Calculations on a C atom (bonded to H, 2 C and Mo; C-C 1.39 to 1.42 Å, C-Mo 2.42 Å; one of 5 alike) of intact adsorbed Mo(C6H6)2 on bare W(110) (coverage 0.88 per nm²) with r2SCAN ΔSCF on r2SCAN+rVV10 geometries (remark: its lab check passed, but had no case like this; partly dissociated, with a bond stretched by over 18%; a charge-transfer final state, so the main line may lie higher) yield a C 1s core-level binding energy relative to EF (calibrated against one experimental peak) of 285.06 eV.
With PBEsol ΔSCF on r2SCAN+rVV10 geometries, we obtain for a surface C atom (bonded to 3 H, and to B of the adsorbate; 0.5 Å below the adsorbate-free surface's top heavy atom) beside reacted BH3 (turned into CH6B (with CH3 from the slab, on Si)) on (101) face of alpha-cristobalite SiO2 with 2.4 O-bound trimethylsilyl groups and 2.4 OH groups per square nanometre (surface coverage 0.61 nm⁻²) (remark: its lab check passed, but had no case like this; one of several forms of this termination; other products may be lower) a BE(C 1s) relative to E_vac of the surface prior to adsorption (single-line experimental calibration) of 288.93 eV.
With PBEsol ΔSCF on r2SCAN+rVV10 geometries, we obtain for a C atom (in C4H9S; bonded to 2 H, C and S) of reacted BuSH (split into C4H9S (on Si) and H (on Si)) on clean NiSi(010) (Pnma setting, b the shortest axis) (surface coverage 0.89 nm⁻²) (remark: its lab check passed, but had no case like this; the thin slab distorts; the surface is metastable, as it has a lower form; other products may be lower) a C 1s core-level binding energy relative to EF (calibrated against one experimental peak) of 284.86 eV.
Calculations on a C atom (in C2H6Al; bonded to 3 H and Al; C-Al 1.96 Å) of the adsorbed product of the step O-H* + AlMe3 → O-AlMe2* + CH4 on hydroxylated monoclinic HfO2(-111), with 2.3 terminal OH, 2.3 bridging OH and 2.3 H2O per nm² (coverage 0.76 per nm²) with HSE06 ΔSCF on r2SCAN+rVV10 geometries (remark: its lab check passed, but had no case like this; the product may have lower forms) yield a BE(C 1s) relative to E_vac of the surface prior to adsorption (single-line experimental calibration) of 288.09 eV.
With PBEsol ΔSCF on r2SCAN+rVV10 geometries, we obtain for a C atom (in C4H10Ga; bonded to 2 H, C and Ga; C-C 1.53 Å, C-Ga 1.96 Å) of reacted GaEt3 (split into C4H10Ga (on O) and C2H5 (on Ga)) on clean β-Ga2O3(010) surface (surface coverage 0.73 nm⁻²) (remark: its lab check passed, but had no case like this; the surface is metastable, as it has a lower form; other products may be lower) a BE(C 1s) relative to E_vac of the surface prior to adsorption (single-line experimental calibration) of 289.70 eV.
Calculations on a C atom (in CH6AlN2; bonded to 3 H and Al) of the adsorbed product of the step N-AlMe2* + N2H4 → N-AlMe(NHNH2)* + CH4 (earlier: AlMe3 monomer binds at N-H and loses Me as CH4) on AlN(10-10) with coadsorbed NH2 and H, one on each first-layer Al and N atom, respectively (surface coverage 1.08 nm⁻²) with PBEsol ΔSCF on r2SCAN+rVV10 geometries (remark: its lab check passed, but had no case like this; the product may have lower forms) yield a BE(C 1s) relative to E_vac of the surface prior to adsorption (single-line experimental calibration) of 287.87 eV.
With r2SCAN ΔSCF on r2SCAN+rVV10 geometries, we obtain for a C atom (in C4H10AlO; bonded to H, O and 2 C) of reacted AlMe2(OiPr) (split into C4H10AlClO (with Cl from the slab, with no bond to the surface) and CH3 (on Si)) on Cl/Si(111) (1 ML, one Cl on each top Si) (surface coverage 0.87 nm⁻²) (remark: its lab check passed, but had no case like this; other products may be lower) a BE(C 1s) relative to E_vac of the surface prior to adsorption (single-line experimental calibration) of 291.18 eV.
Calculations on a C atom (in C2H6N; bonded to 3 H and N; one of 2 alike) of the adsorbed product of the step Zr(NMe2)4 → Zr(NMe2)3* + NMe2* on bare wurtzite ZnO(10-10) (coverage 0.75 per nm²) with PBEsol ΔSCF on r2SCAN+rVV10 geometries (remark: its lab check passed, but had no case like this; the product may have lower forms) yield a BE(C 1s) relative to E_vac of the surface prior to adsorption (single-line experimental calibration) of 290.20 eV.
With PBEsol ΔSCF on r2SCAN+rVV10 geometries, we obtain for a C atom (bonded to 2 H, O and C) of intact adsorbed EtOH on clean Ta(110) (surface coverage 0.81 nm⁻²) (remark: at best metastable, as a reacted form is lower) a C 1s core-level binding energy relative to EF (calibrated against one experimental peak) of 286.48 eV.
With RPBE ΔSCF on r2SCAN+rVV10 geometries, we obtain for a C atom (bonded to H and 2 C, and to O of the surface) of intact adsorbed CpH on Ru(0001)-(2×2) with 0.25 ML of O in hcp sites (surface coverage 0.99 nm⁻²) (remark: its lab check passed, but had no case like this; a bond of the surface opens) a C 1s core-level binding energy relative to EF (calibrated against one experimental peak) of 285.65 eV.
Calculations on a C atom (bonded to 3 H and O; C-O 1.47 Å; one of 2 alike) of intact adsorbed SiPh(OMe)3 on amorphous Al2O3 with 7.2 OH groups/nm² (surface coverage 0.45 nm⁻²) with PBEsol ΔSCF on r2SCAN+rVV10 geometries (remark: its lab check passed, but had no case like this; one small patch, and a learned potential made the glass; the surface is metastable, as it has a lower form) yield a BE(C 1s) relative to E_vac of the surface prior to adsorption (single-line experimental calibration) of 291.98 eV.
Calculations on a C atom (bonded to H and 2 C, and to Ir of the surface; C-C 1.44 to 1.48 Å, C-surface Ir 2.21 Å) of intact adsorbed (1,3-cyclohexadiene)(methylcyclopentadienyl)iridium on clean Ir(111) (surface coverage 0.98 nm⁻²) with PBEsol ΔSCF on r2SCAN+rVV10 geometries (remark: its lab check passed, but had no case like this; partly dissociated, with a bond stretched by over 18%) yield a C 1s core-level binding energy relative to EF (calibrated against one experimental peak) of 284.25 eV.